| Compound | Space group | Case | Functional | Remark | Result | observed |
|---|---|---|---|---|---|---|
| trigonal BaTiNb2O8 | P-3m1 | -1.5% uniaxial strain along [11-20] | PBEsol | - | softest optical mode frequency at q = 0 (negative if unstable) -43.42 cm-1; average high-frequency dielectric constant 4.239; static refractive index n(0) averaged over directions 2.059 | - |
| RbKS5 | Cm | at 4.5 GPa | PBEsol | without LO-TO splitting | highest optical phonon frequency at Γ 476 cm-1 | - |
| orthorhombic MgCdPtO4 | Imma | - | r2SCAN+D3(BJ)-ATM | - | average high-frequency dielectric constant 5.018; static refractive index n(0) averaged over directions 2.240 | - |
| Mg2ZrCu | I4/mmm | - | r2SCAN+SOC | - | density of electronic states g(E) within roughly 0.2 eV on either side of the Fermi level 0.452 states/eV per atom | - |
| tetragonal Ta6IrPd | I4/mmm | - | PET-OMat-S (machine-learned potential) | - | volume per atom 17.4 Å³ per atom | - |
| MgThI6 | P-31m | - | LDA | - | formation enthalpy -1.48 eV per atom | - |
| orthorhombic La2CdSi2 | Immm | - | MS0 | doubtful: it includes the strain energy of another functional's geometry | formation enthalpy -0.49 eV per atom | - |
| L21 GdPd2In | - | +2% biaxial strain in the (001) plane, other dimensions held | PET-OMat-S (machine-learned potential) | without LO-TO splitting | highest optical phonon frequency at Γ 122 cm-1 | - |
| monoclinic AsOF | Cc | - | rVV10 | - | unit-cell edge length b 9.532 Å; c-axis lattice parameter 4.561 Å; density 3.722 g/cc | - |
| trigonal InGaSeTe | P3m1 | - | HSE06+D3 | without LO-TO splitting | highest optical phonon frequency at Γ 258 cm-1 | - |
| wurtzite ZnTe | P63mc | - | PBEsol | doubtful | static ε_r 11.0 | ZnTe (zincblende, F-43m): static permittivity = 10.4 |
| MgTiPd2 | Fm-3m | - | HSE06 | - | softest optical mode frequency at q = 0 (negative if unstable) 96.37 cm-1 | - |